Simulation summary

one Fe atom on suspended single-layer 1H-WSe2 with a vacancy cluster of one W plus three nearest-neighbour Se atoms, cut from the top face, at the top of the penetration barrier
functional: r²SCAN+rVV10
remark: the top is a crossing of two electronic states
z − z_mid, with z_mid the mid-plane of the sheet: 0.01 Å
q_Bader(Fe): 0.58 e
local magnetic moment on the Fe atom from Hirshfeld partitioning: 3.04 μB
N↑ − N↓: 4 μB
minimum Fe–Se distance: 2.37 Å
minimum Fe–W distance: 2.70 Å

one Sn atom on free-standing monolayer 1H-MoSe2 with one Se vacancy in the upper face, where it lands from below
functional: r²SCAN+rVV10
remark: this method missed its lab check
z − z_mid, with z_mid the mid-plane of the sheet: -3.34 Å

one Na atom on free-standing monolayer 1H-WSe2 with one W vacancy, at its deepest site
functional: r²SCAN+rVV10
z − z_mid, with z_mid the mid-plane of the sheet: 0.00 Å
q_Bader(Na): 0.81 e
local magnetic moment on the Na atom from Hirshfeld partitioning: 0.01 μB
N↑ − N↓: 1 μB
minimum Na–Se distance: 2.69 Å
minimum Na–W distance: 3.39 Å

one Cr atom on free-standing monolayer GaS with one S vacancy in the upper face, where it lands from below
functional: r²SCAN+rVV10
remark: this method missed its lab check
z − z_mid, with z_mid the mid-plane of the sheet: -3.74 Å

single Zn atom on suspended single-layer 1T-HfS2 with one V_S in the top face, deposited from above, final relaxed position
functional: r²SCAN+rVV10
remark: this method missed its lab check
z − z_mid, with z_mid the mid-plane of the sheet: 1.77 Å

single Co atom on suspended single-layer 1T-TiS2 with one V_S in the top face, deposited from above, final relaxed position
functional: r²SCAN+rVV10
remark: this method missed its lab check
z − z_mid, with z_mid the mid-plane of the sheet: 0.94 Å

isolated Ni atom on defective free-standing ML 1H-MoS2 (one V_S, upper S sublayer), deposited from above, final relaxed position
functional: r²SCAN+rVV10
remark: this method missed its lab check
z − z_mid, with z_mid the mid-plane of the sheet: 1.68 Å

one Li atom on free-standing monolayer 1H-MoS2 with one S vacancy in the upper face, at 2% biaxial tension, where it lands from above
functional: r²SCAN+rVV10
remark: this method missed its lab check
z − z_mid, with z_mid the mid-plane of the sheet: 2.40 Å

Sn adatom on free-standing O-doped 1H-TaS2 monolayer (one upper-face S replaced by O), landing site for approach from below
functional: rev-vdW-DF2
remark: the same calculation in r2SCAN+rVV10 missed its lab check
z − z_mid, with z_mid the mid-plane of the sheet: -3.31 Å

single K atom on freestanding monolayer 1H-WSe2 with a V_W defect, deposited from above, final relaxed position
functional: r²SCAN+rVV10
remark: this method missed its lab check
z − z_mid, with z_mid the mid-plane of the sheet: 4.07 Å

Hf adatom on free-standing single-layer 1T-PtSe2 with a V_Pt monovacancy, landing site for approach from below
functional: r²SCAN+rVV10
remark: this method missed its lab check; the atom pulls one of the sheet's from its place
z − z_mid, with z_mid the mid-plane of the sheet: 0.52 Å

single Fe atom on suspended single-layer 1T-SnS2 with one V_S in the top face, at the top of the penetration barrier
functional: r²SCAN+rVV10
z − z_mid, with z_mid the mid-plane of the sheet: 0.26 Å
q_Bader(Fe): 0.48 e
local magnetic moment on the Fe atom from Hirshfeld partitioning: 1.79 μB
N↑ − N↓: 2 μB
minimum Fe–S distance: 2.09 Å
minimum Fe–Sn distance: 2.41 Å

Ru adatom on free-standing O-doped 1H-MoS2 monolayer (one upper-face S replaced by O), deposited from above, final relaxed position
functional: r²SCAN+rVV10
remark: this method missed its lab check
z − z_mid, with z_mid the mid-plane of the sheet: 2.59 Å

Co adatom on free-standing O-doped 1H-MoSe2 monolayer (one upper-face Se replaced by O), deposited from above, final relaxed position
functional: r²SCAN+rVV10
remark: this method missed its lab check
z − z_mid, with z_mid the mid-plane of the sheet: 2.57 Å

single Al atom on suspended single-layer 1T-HfS2 with one V_S in the top face, deposited from above, final relaxed position
functional: r²SCAN+rVV10
remark: this method missed its lab check
z − z_mid, with z_mid the mid-plane of the sheet: 2.19 Å